First-principles data

Formula & System & Theory & Remark & Result \\
\hline
SiO2 (amorphous, Si-CH3 coverage 4.1 nm⁻²) & C atom (in a molecule with no bond to the surface; bonded to H and 2 N; C-N 1.32 to 1.36 Å) of intact adsorbed 1,2,4-triazole, coverage 0.69 per nm² & PBEsol ΔSCF on r2SCAN+rVV10 geometries & not checked against measurements; one small patch, and a learned potential made the glass & core-level C 1s binding-energy shift (relative to C bonded to H and 2 N in gaseous triazole, 1.32 and 1.36 Å from its heavy neighbours) -1.72 eV \\
hydroxylated monoclinic HfO2 (-111) facet with 2.3 terminal OH and 2.3 μ-OH groups per nm² & C atom (bonded to 3 H and C; one of 4 alike) of intact adsorbed SiH3(NiPr2), coverage 0.76 per nm² & HSE06 ΔSCF on r2SCAN+rVV10 geometries & not checked against measurements & core-level C 1s binding-energy shift (relative to C bonded to 3 H and C in gaseous SiH3(NiPr2)) -0.66 eV \\
bare amorphous InGaZnO4 & C atom (bonded to H, 2 C and Co; one of 5 alike) of intact adsorbed CoCp(CO)2, coverage 0.86 per nm² & HSE06 ΔSCF on r2SCAN+rVV10 geometries & not checked against measurements; one small patch, and a learned potential made the glass; a bond of the surface opens & core-level C 1s binding-energy shift (relative to C bonded to H, 2 C and Co in gaseous CoCp(CO)2) -0.02 eV \\
(111)-oriented CoSi2 with a bare surface ending in the atomic planes Si, Co, Si & C atom (bonded to 3 H and C; C-C 1.48 Å) of intact adsorbed acetylacetone (enol), coverage 0.91 per nm² & RPBE ΔSCF on r2SCAN+rVV10 geometries & not checked against measurements & core-level C 1s binding-energy shift (relative to C bonded to 3 H and C in gaseous Hacac, 1.49 Å from its heavy neighbour, after adding the adsorbate-free surface's work function) -0.90 eV \\
Ru(0001)-(2×2) with 0.25 ML of O in hcp sites & C atom (bonded to 3 H and Si; one of 2 alike) of intact adsorbed SiMe2(NMe2)2, coverage 0.99 per nm² & PBEsol ΔSCF on r2SCAN+rVV10 geometries & not checked against measurements; the hole is probably overscreened in this small cell; a charge-transfer final state, so the main line may lie higher & core-level C 1s binding-energy shift (relative to C bonded to 3 H and Si in gaseous SiMe2(NMe2)2, after adding the adsorbate-free surface's work function) 0.62 eV \\
bare, unpassivated (100) TiN & C atom (bonded to O and Ru, and to Ti of the surface) of intact adsorbed tricarbonyl(1,3-cyclohexadiene)ruthenium, coverage 0.86 per nm² & r2SCAN ΔSCF on r2SCAN+rVV10 geometries & not checked against measurements & core-level C 1s binding-energy shift (relative to C bonded to O and Ru in gaseous Ru(chd)(CO)3, after adding the adsorbate-free surface's work function) -5.46 eV; initial-state part of the C 1s shift (relative to C bonded to O and Ru in gaseous Ru(chd)(CO)3, after adding the adsorbate-free surface's work function) -1.76 eV; final-state (screening) part of the C 1s shift (relative to C bonded to O and Ru in gaseous Ru(chd)(CO)3, after adding the adsorbate-free surface's work function) -3.70 eV \\
Ir(111), with a quarter layer of O in fcc hollows (2×2) & C atom (in C2H5O; bonded to 3 H and C) of reacted Si(OEt)4 (split into C6H15O3Si (on Ir and O) and C2H5O (on Ir)), coverage 0.98 per nm² & r2SCAN ΔSCF on r2SCAN+rVV10 geometries & not checked against measurements; other products may be lower & core-level C 1s binding-energy shift (relative to C bonded to 3 H and C in gaseous Si(OEt)4, after adding the adsorbate-free surface's work function) -1.16 eV; initial-state part of the C 1s shift (relative to C bonded to 3 H and C in gaseous Si(OEt)4, after adding the adsorbate-free surface's work function) 0.90 eV; final-state (screening) part of the C 1s shift (relative to C bonded to 3 H and C in gaseous Si(OEt)4, after adding the adsorbate-free surface's work function) -2.06 eV \\
unpassivated silicon (100) in the p(2×2) tilted-dimer structure & C atom (in C4H10AlO; bonded to 3 H and C; one of 2 alike) of reacted AlMe2(OiPr) (split into C4H10AlO (on Si) and CH3 (on Si)), coverage 0.85 per nm² & PBEsol ΔSCF on r2SCAN+rVV10 geometries & not checked against measurements; other products may be lower & core-level C 1s binding-energy shift (relative to C bonded to 3 H and C in gaseous AlMe2(OiPr)) 0.00 eV \\
Mo(110), with half a layer of O in threefold hollows (2×1) & C atom (in C2H5O; bonded to 3 H and C) of reacted Si(OEt)4 (split into C6H15O3Si (on Mo and O) and C2H5O (on Mo)), coverage 0.89 per nm² & PBEsol ΔSCF on r2SCAN+rVV10 geometries & not checked against measurements; other products may be lower & core-level C 1s binding-energy shift (relative to C bonded to 3 H and C in gaseous Si(OEt)4, after adding the adsorbate-free surface's work function) -0.39 eV \\
clean (0001)-oriented α-Al2O3 surface & C atom (in C2H5; bonded to 2 H and C, and to Al of the surface) of reacted GaEt3 (split into C4H10Ga (on Al and O) and C2H5 (on Al)), coverage 0.73 per nm² & r2SCAN ΔSCF on r2SCAN+rVV10 geometries & not checked against measurements; other products may be lower & core-level C 1s binding-energy shift (relative to C bonded to 2 H, C and Ga in gaseous GaEt3) -1.42 eV; initial-state part of the C 1s shift (relative to C bonded to 2 H, C and Ga in gaseous GaEt3) -0.75 eV; final-state (screening) part of the C 1s shift (relative to C bonded to 2 H, C and Ga in gaseous GaEt3) -0.67 eV \\
unpassivated germanium (100) in the p(2×2) tilted-dimer structure & C atom (bonded to 3 H and Si; one of 3 alike) of intact adsorbed SiMe3(NMe2), coverage 0.78 per nm² & r2SCAN ΔSCF on r2SCAN+rVV10 geometries & not checked against measurements & core-level C 1s binding-energy shift (relative to C bonded to 3 H and Si in gaseous SiMe3(NMe2)) -0.13 eV; initial-state part of the C 1s shift (relative to C bonded to 3 H and Si in gaseous SiMe3(NMe2)) 1.42 eV; final-state (screening) part of the C 1s shift (relative to C bonded to 3 H and Si in gaseous SiMe3(NMe2)) -1.55 eV \\
bare C54-TiSi2(001) & C atom (bonded to 2 H, O and C) of intact adsorbed EtOH, coverage 0.64 per nm² & PBEsol ΔSCF on r2SCAN+rVV10 geometries & not checked against measurements; the thin slab distorts; the surface is metastable, as it has a lower form & core-level C 1s binding-energy shift (relative to C bonded to 2 H, O and C in gaseous EtOH, after adding the adsorbate-free surface's work function) -1.19 eV \\